According to DFT (PBEsol), 6H-SiC (P6₃mc, No. 186) has an electron effective mass of 0.49 m_e. Measurements on it find an electron mass of 0.69 m_e (6H).
According to DFT (PBEsol), ZnSiO₃ (R32, No. 155) (+4.5% [112̄0] uniaxial strain) has an electron effective mass of 0.31 m_e.
At the DFT (PBE) level, InAlO₃ (P6₃/mmc, No. 194) shows an electron effective mass of 0.27 m_e.
According to r²SCAN+rVV10, ScAlO3 (R32) has an electron effective mass of 1.97 m_e.
According to DFT (PBEsol), HfGe₂SiO₈ (Pmmm, No. 47) (+1.5% [001] uniaxial strain) has an electron effective mass of 0.34 m_e.
At the GFN1-xTB (tight binding) level, SiGe (R3m) (+1% biaxial strain in the (11-20) plane, other dimensions held) (remark: doubtful: the gap is so narrow that the bands may be inverted) shows an electron effective mass of 0.31 m_e.
According to DFT (r2SCAN), NaLaZr₂O₆ (Pmma, No. 51) (ε_biax = +1.2% in the (010) plane) has an electron effective mass of 0.78 m_e.
At the PBE+D3(BJ) level, ordered BeI₁.₂₅Br₀.₇₅ (P1, No. 1) (ε_biax = -0.5% in the (001) plane) shows an electron effective mass of 0.91 m_e.
At the DFT (PBEsol) level, AlBN₂ (P4̄m2, No. 115) (ε_biax = +1% in the (100) plane) shows an electron effective mass of 0.42 m_e.
At the BLYP level, ordered YIn₀.₅Ga₀.₅O₃ (P6̄m2, No. 187) (with the lattice vectors of Sc₂InGaO₆) shows an electron effective mass of 0.42 m_e.
According to r²SCAN+D3(BJ)-ATM, ordered HfSn₀.₅Si₀.₅O₄ (I4̄m2, No. 119) has an electron effective mass of 0.58 m_e.
At the optB88-vdW level, GeHf₂N₄ (Pm, No. 6) (remark: doubtful) shows an electron effective mass of 0.37 m_e.
According to DFT (PBE), GeF₂ (Pnma, No. 62) (remark: doubtful: it relaxed to a cell whose proportions differ from the given one's by over 8%) has an electron effective mass of 1.02 m_e.
According to DFT (PBEsol), CrGaO₃ (R32, No. 155) (ε_biax = +2.25% in the (0001) plane) has an electron effective mass of 3.05 m_e.
According to revTPSS, SnHfO4 (I41/a) (on the lattice of SnGeO4) has an electron effective mass of 0.38 m_e.
According to DFT (PBEsol), Ge3N4 (I-43d) (-1.5% biaxial strain in the (111) plane) has an electron effective mass of 0.23 m_e.
At the DFT (LDA) level, MoSTe (R3m, No. 160) (at 1 GPa) (remark: doubtful: the gap is so narrow that the bands may be inverted) shows an electron effective mass of 0.56 m_e.
According to DFT (PBEsol), ZnCdB4H16 (Cmm2) has an electron effective mass of 0.41 m_e.
According to WC, GaAlS₃ (Cm, No. 8) has an electron effective mass of 0.59 m_e.
According to DFT (r2SCAN), Li₂TaPO₆ (R3̄, No. 148) has an electron effective mass of 1.31 m_e.
At the DFT (PBE) level, B4N3P (Cm) (+1.5% biaxial strain in the (001) plane, other dimensions held) shows an electron effective mass of 0.44 m_e.
According to MS2, a sheet of InSe (-0.75% biaxial strain in its plane) has an electron effective mass of 0.21 m_e.
According to DFT (PBE), Ca2ZrTiO6 (Amm2) has an electron effective mass of 1.01 m_e.
According to PW91, Cu₃TaAs₂I₂ (Cmm2, No. 35) (ε_biax = -0.75% in the (010) plane) (remark: doubtful) has an electron effective mass of 1.36 m_e.